Crystal; Space group; Method; Remark; Heat of formation [eV per atom]
Ta3Mo; Cmmm; PET-OMAD-S (machine-learned potential); -; -0.09
VHfTaO6; P42nm; hybrid DFT (HSE06); doubtful: it includes the strain energy of another functional's geometry; -3.13
Na3LuO3; Pm-3m; DFT (r2SCAN); -; -2.34
ordered Mg0.25Hg0.75S0.5Se0.5; R3m; AM05; -; -0.45